{"compound": "cubic diamond (C)", "system": "(111) surface plane, d_slab = 8.2 Å, hydrogen termination", "method": "PBEsol+D3", "remark": "doubtful", "calculated band gap [eV]": 4.37, "measured": "bulk C (diamond, Fd-3m): band gap 5.4 eV (298 K)"}
{"compound": "BaCuP", "space_group": "P63/mmc, no. 194", "method": "PBE", "density of states within about 0.4 eV of the Fermi level [states/eV per atom]": 0.212}